Within DFT-PBEsol, orthorhombic Nb2TaIrO8 (space group Imm2) is found to have an energy of formation of -2.28 eV per atom.

Within HSE06+D3(BJ), monoclinic tetracyanoethylene (C6N4) (space group P21/c) (+1.6% isotropic strain within the (010) plane) is found to have a calculated band gap of 3.03 eV.

Within BEEF-vdW, triclinic AlGa3TeSeS2 (space group P1) (ordered P1 structure with 0% unlike-atom pairs) (remark: doubtful: it includes the strain energy of another functional's geometry) is found to have an energy of formation of -0.58 eV per atom.

orthorhombic Pt2NiAl3 (space group Ibam) was studied in DFT-HSE06 (remark: doubtful: it includes the strain energy of another functional's geometry), where its energy of formation equals -0.71 eV per atom.

Within DFT-PBEsol, Ta6W (space group C2/m) (+3% biaxial strain in the (010) plane) is found to have a density of states within about 0.2 eV of the Fermi level of 1.152 states/eV per atom, an energy relative to the unstrained cell of 24.10 meV/atom and a mean in-plane stress, positive in tension of 7.048 GPa.

AuSi4Sb2 (space group C2/m) (-2% biaxial strain in the (001) plane) was studied in DFT-HSE06, where its volume equals 20.9 Å³ per atom.

Within DFT-PBEsol, orthorhombic Ag3ClI2 (space group Imm2) is found to have a mean electron mass of 0.18 electron masses.

Within rev-vdW-DF2, hexagonal MoNbS4 (space group P-6m2) is found to have a volume of 18.5 Å³ per atom.

Within SevenNet-0 (machine-learned potential), cubic YGaCl6 (space group Fm-3m) is found to have a shear modulus (Hill average) of 17.65 GPa, a Young's modulus (Hill average) of 45.43 GPa, an elastic constant C11 of 79.20 GPa, an elastic constant C12 of 13.78 GPa, an elastic constant C44 of 11.37 GPa and a Poisson's ratio (Hill average) of 0.287.

Within DFT (LDA), orthorhombic CdAlNO (space group Pmc21) (remark: doubtful: it includes the strain energy of another functional's geometry) is found to have an energy of formation of -1.65 eV per atom.

Within DD-r²SCANH, triclinic C10H2CuF12O4 (space group P-1) (at 3 GPa) is found to have a largest spin moment on one atom of 0.800 μB.

CuIrAl10 (space group Pmmm) (+4.5% shear strain between [010] and [001]) was studied in DFT-r2SCAN, where its density of states within about 0.4 eV of the Fermi level equals 0.312 states/eV per atom, its energy relative to the unstrained cell equals 4.053 meV/atom and its shear stress equals 1.935 GPa.